Calculated properties

compound & space group & system & method & remark & result \\
\hline
the reaction CH3C(CH)CHC(CH3)CH2O* + O* → CH3C(C)CHC(CH3)CH2O* + OH* on Ru(10-11) & - & - & harmonic transition-state theory on rev-vdW-DF2 & this method missed its lab check on barriers & log10 of the forward rate constant in site⁻¹ s⁻¹ at 200 °C and unit coverages 0.5; log10 of the forward rate constant in site⁻¹ s⁻¹ at 300 °C and unit coverages 2.8; log10 of the forward rate constant in site⁻¹ s⁻¹ at 400 °C and unit coverages 4.4; log10 of the backward rate constant in site⁻¹ s⁻¹ at 300 °C and unit coverages 3.4 \\
oxygen vacancy in amorphous In–Ga–O (In:Ga = 1:1) & - & 180-atom sample no. 8, Fermi level at the conduction band minimum, against ½O2 & HSE06 (relaxed in HSE06) & a learned potential made the glass; not checked against measurements; corrected for the glass's own relaxation & E$_{form}$ (q = +2, most stable site) 1.99 eV \\
first transition state in the aqueous cleavage of the Si-O bond of Si(CH3)(OH)2-OSiH3 (a cluster model of a low-k organosilicate) by H3PO4 & - & 3 further explicit waters, etchant at 1 mol/L, associative path; at this point: Si-O forms & B3LYP-D4/C-PCM & - & Si–O distance to the leaving group 1.685 Å; abs(ν$_{imag}$) 104 cm⁻¹; incipient Si–O bond length 2.281 Å; attack angle relative to the bond to the leaving group 174 degrees \\
reaction in which H$_{2}$O$_{2}$ oxidizes the Si-Si bond of the silicon model cluster SiH$_{2}$(OH)-Si(SiH$_{3}$)$_{3}$ in water & - & 3 further explicit waters, etchant at 1 mol/L, multistep oxidation & ωB97M-V/SMD//B3LYP-D4 & this method missed its lab check; a structure keeps a stray imaginary mode & electronic energy of the first intermediate (adduct) relative to the separated reactants 7.5 kJ/mol \\
N occupying the oxygen site in amorphous 4:1:1 In-Ga-Zn oxide & - & at an O site originally bonded to In at 2.05 Å, In at 2.18 Å, In at 2.26 Å, In at 2.46 Å, Fermi level at the conduction band minimum, against ½N2 and ½O2 & DFT-r2SCAN & a learned potential made the glass; not checked against measurements, and a related check on crystals missed; one site in one model & energy of formation for charge state +1 5.03 eV; energy of formation for charge state -1 4.74 eV \\
sinoite (Si$_{2}$N$_{2}$O) & - & $\mathrm{V_{O}}$, charge +1, spin 1/2, about Cs symmetry, nucleus: N with 3 Si at 1.69 to 1.75 Å, 1.69 Å from the atom with the most spin, mean of 2 alike, the higher in isotropic coupling's size of 2 such & DD-PBE0 on HSE06 geometries & this charge is never the stable one & isotropic ¹⁴N hfcc 13.2 MHz; dipolar hyperfine coupling T of ¹⁴N (A∥ = A$_{iso}$ + 2T) 2.80 MHz; ¹⁴N nuclear quadrupole coupling constant -1.98 MHz; net spin within the atom's Voronoi cell 0.053 electrons \\
β-Ga$_{2}$O$_{3}$ (112) twin boundary & - & - & DFT-r2SCAN & from thin grains and few k-points, so it can be tenths of an eV off; the two grains' band edges are offset, which narrows the gap & highest occupied level relative to the bulk valence band maximum 0.30 eV; lowest unoccupied level measured from the bulk CBM -0.15 eV \\
Sb5 cluster adsorbed on graphene & - & unreacted with the surface & r2SCAN+rVV10 & this method missed its lab check & energy of the heaped or upright form less the flat-lying form -0.86 eV \\
HfZrO4 & Pc & La on Hf's site, polar orthorhombic phase, Hf and Zr in alternate (001) planes, charge +1, spin 1, about C1 symmetry, nucleus: Zr with 7 O at 2.03 to 2.28 Å, 7.62 Å from the atom with the most spin & DFT-HSE06 & a lower, rearranged state exists; the defect's images may have set the spin's place & quadrupole interaction constant eQV_zz/h for zirconium-91 23.9 MHz; asymmetry parameter η 0.54; net spin within the atom's Voronoi cell 0.008 electrons; integrated s spin density inside the atomic PAW sphere 0.002 electrons; p-orbital spin population in the atom's PAW sphere 0.003 electrons; N$_{d}$↑ − N$_{d}$↓ in the atom's PAW sphere 0.002 electrons \\
Ni_Mo defect at a depth of 4.6 Å in Mo/Si-terminated tetragonal MoSi$_{2}$(110) & - & - & rev-vdW-DF2 & - & vertical position of Ni above the clean surface's outermost atoms -4.50 Å; off-center displacement of Ni 0.06 Å; Ni–Si nearest-neighbour distance 2.58 Å; Ni Bader charge -0.18 e; largest shift in a host atom's position 0.03 Å \\
CH$_{2}$CH/Pt(111) adsorption system & - & - & r2SCAN+rVV10//rev-vdW-DF2 & the same calculation in rev-vdW-DF2 missed its lab check & reaction energy of formation from gaseous CH$_{4}$ and gaseous H$_{2}$ 1.38 eV \\
Ga–N bond cleavage in [Ga(OH)$_{3}$–NH$_{2}$]⁻ (a cluster model of GaN in alkaline solution) by aqueous HF$_{2}$⁻ & - & 3 further explicit waters, etchant at 1 mol/L, a path on which the metal first binds the new group & ωB97M-V/C-PCM//B3LYP-D4 & this method missed its lab check; continuum solvation is poor at so high a charge; the metal has fewer neighbors than in many solids, so may react far more easily than its film; the metal may hold too few waters; ωB97M-V's barriers on metals are below measured ones & activation free energy at 25 °C (largest rise from the reactants or any earlier minimum) 11.1 kJ/mol; log10(k$_{Eyring}$/s⁻¹) per bond at 25 °C with 1 mol/L etchant 10.9 \\
rock-salt GaN co-doped with 8.33 at.% Ca and 8.33 at.% Zr (cation basis) & - & stress-free, one quasi-random Ga40Ca4Zr4N48 cell & r2SCAN+rVV10 & - & mean net Bader charge of Ga 1.67 e; mean net Bader charge of Zr 2.38 e; mean net Bader charge of Ca 1.46 e; mean net Bader charge of N -1.71 e \\
Ru_3/Ge(100)-p(2×2), clean, asymmetric dimers & - & lowest form found, including any reaction with the surface & rev-vdW-DF2 & the same calculation in r2SCAN+rVV10 missed its lab check; may include a change of the surface itself; an atom lies within the surface; it reacts with the surface, and a lower structure may well be missing & per-atom energy with the bulk metal as zero 0.48 eV; average binding energy per atom of the supported cluster, free-atom reference (positive = bound) 6.68 eV \\
surface-hydroxylated m-HfO$_{2}$($\bar{1}$11) (2.3 OH_t and 2.3 OH_br per nm²) & - & Si atom (bonded to 3 Cl and Si, and to 2 O of the surface) of intact adsorbed Si2Cl6, coverage 0.76 per nm² & PBEsol ΔSCF on r2SCAN+rVV10 geometries & not checked against measurements; partly dissociated, with a bond stretched by over 18%; at best metastable, as a reacted form is lower & Si 2p3/2 binding energy minus that of Si bonded to 3 Cl and Si in gaseous Si$_{2}$Cl$_{6}$ -1.97 eV \\
CH$_{3}$O adsorbed on Al/Rh-terminated RhAl(110) & - & 1.01 nm² cell & rev-vdW-DF2 & not checked against measurements; the surface itself rearranges; may be far too high, as forms that rebuild the surface were set aside & mean formation energy per adsorbate at 11.9 per nm², referenced to CH$_{4}$(g), H$_{2}$O(g) and H$_{2}$(g) 0.78 eV \\
second transition state in the aqueous cleavage of the Si-H bond of SiH(SiH3)2-H (a cluster model of silicon) by F⁻ & - & 4 further explicit waters, etchant at 1 mol/L, associative path; at this point: Si-H breaks and H transfer & B3LYP-D4/C-PCM & - & Si–H distance to the leaving group 2.104 Å; abs(ν$_{imag}$) 358 cm⁻¹ \\
cassiterite (SnO$_{2}$) & - & $\mathrm{Cl_{i}}$ & DD-RSH-CAM & - & r$_{min}$(Cl–O), charge state q = +3 1.58 Å; r$_{min}$(Cl–O), charge state q = +1 1.82 Å; r$_{min}$(Cl–O), charge state q = 0 2.16 Å; r$_{min}$(Cl–O), charge state q = -1 2.44 Å \\
dried amorphous SiO$_{2}$ surface exposing strained Si sites (free OH density 1.4 nm⁻²) & - & PCl3 adsorbed, 1.45 nm² cell, gas at 10 Pa & transition-state theory on HSE06-D3(BJ)//r2SCAN+rVV10 & not checked against measurements; one patch of a glass that a learned potential made; the slab has a lower form & log10 θ$_{eq}$ of the intact molecule at 250 °C, neglecting reactions -5.9 \\
2H-WSe$_{2}$ & - & $\mathrm{Ru_{W}}$ & r2SCAN+rVV10 with HSE06 band edges & a charge may not be stable & highest stable charge state 2 e \\
gas-phase dissociative electron attachment e⁻ + Rh(allyl)(CO)3 → Rh(CO)3⁻ + allyl & - & - & r2SCAN-D4//ωB97X-D3(BJ) & not checked against measurements & thermodynamic threshold (T = 0 K) -0.33 eV \\
the reaction Mo(NH3)(CO)3* → Mo(NH3)(CO)2* + CO* on Mo/N-terminated β-Mo2N(001) & - & - & harmonic transition-state theory on r2SCAN+rVV10//rev-vdW-DF2 & the same calculation in rev-vdW-DF2 missed its lab check on barriers; only an estimate, as no saddle converged & log10 k$_{f}$(200 °C) in s⁻¹ 10.5; log10 k$_{f}$(300 °C) in s⁻¹ 11.0; log10 k$_{f}$(400 °C) in s⁻¹ 11.3 \\
a shorted capacitor of polar (Pca21) Hf0.5Zr0.5O2 (111) between Ru(0001) electrodes & - & 6 cation planes thick, ordered alloy, hcp Ru strained to fit the film, abrupt single-domain model, polarization counted from cubic fluorite, with 1/2 O removed and 1/2 F added for each outermost cation at its top interface, polarized away from the top interface & TASK on r2SCAN+rVV10 geometries & not checked against measurements & electron barrier shift ΔΦ$_{e}$ at the upper interface (nonstoichiometric minus stoichiometric) -0.24 eV \\
initial complex formed between SiHCl$_{3}$ and HN(CH$_{3}$)$_{2}$ in the gas phase before protolytic cleavage to SiHCl$_{2}$N(CH$_{3}$)$_{2}$ and HCl & - & singlet & ωB97M-V//ωB97X-D3(BJ) & not checked against measurements & H$_{rel}$ (298 K, separated reactants as zero) -30.4 kJ/mol \\
an isolated pair of neutral He and Y atoms & - & lowest electronic state found, head-on collision, by centre-of-mass energy & scalar-relativistic MP2 & not checked against measurements & r$_{min}$ at 1000 eV 0.2525 Å; r$_{min}$ at 3000 eV 0.143 Å \\
Be_In in free-standing monolayer InSe & - & - & DFT-HSE06 & a lower bound, as the guest's own compounds aren't counted; not checked against measurements & formation energy of the neutral defect (In-rich, Be from hcp Be) 0.97 eV; formation energy of the neutral defect (Se-rich, Be from hcp Be) -0.32 eV \\
amorphous InGaZnO$_{4}$ surface bearing 6.9 OH groups per nm² & - & reaction O-H* + O-MoO2Cl* → (O)2MoO2* + HCl (later ligand exchange; following O-H* + MoO2Cl2 → O-MoO2Cl* + HCl; the grafted Mo is bonded to one O and one OH of the surface), 1.16 nm² cell & RPBE//r2SCAN+rVV10 & r2SCAN+rVV10 missed its lab check on barriers; one patch of a glass that a learned potential made & activation energy 0.34 eV; E$_{a}$,rev (from adsorbed products) 0.11 eV; overall energy barrier including desorption (largest rise from any state to a later one) 0.34 eV \\
bare CoSi$_{2}$(111) slab with a Si-Co-Si top trilayer & - & reaction Hf(NMe2)4 → C8H23HfN4* + H* (by C-H scission; Hf(NMe2)4 = tetrakis(dimethylamido)hafnium), 1.10 nm² cell & rev-vdW-DF2//r2SCAN+rVV10 & r2SCAN+rVV10 missed its lab check on barriers & reaction barrier from the adsorbed state 1.23 eV; energy of the transition state with respect to the separated reactants -1.92 eV \\
gas-phase dissociative electron attachment e⁻ + Mo(EtCp)(CO)(NO) → Mo(CO)(NO)⁻ + EtCp & - & - & PBE0-D3(BJ)//ωB97X-D3(BJ) & not checked against measurements & thermodynamic threshold (T = 0 K) 3.22 eV \\
H_i point defect near the interface of a-Al$_{2}$O$_{3}$ on a-SiO$_{2}$ & - & 2.1 Å into the amorphous Al2O3 from interface 1, bonded to 1 O at charge +1, bonded to 2 Al at charge -1 & DFT-HSE06 & one site in one model; a metastable level; its depth differs with its charge; this method missed its lab check & E$_{t}$ − E$_{v}$ (0/-1), a-SiO$_{2}$ 2.43 eV; E$_{CBM}$(a-SiO$_{2}$) − ε(0/-1) 5.04 eV \\
the gas-phase dissociation CuCp(OH)⁻ (rearranged) → CuCp⁻ + OH & - & - & ωB97M-V//ωB97X-D3(BJ) & not checked against measurements; the double hybrid and the other functionals disagree; a structure keeps a stray imaginary mode & dissociation energy D_0 4.38 eV \\
diamond cubic Si & Fd-3m & Zn on Si's site next to a vacancy of Si, charge -1, spin 1/2, about Cs symmetry, nucleus: Si with 4 Si at 2.35 to 2.36 Å, 3.98 Å from the atom with the most spin, mean of 2 alike & r2SCAN on HSE06 geometries & the isotropic part lacks core polarization & isotropic part of the ²⁹Si hyperfine tensor -13.8 MHz; A$_{dip}$(²⁹Si) (A∥ = A$_{iso}$ + 2A_dip) -2.88 MHz \\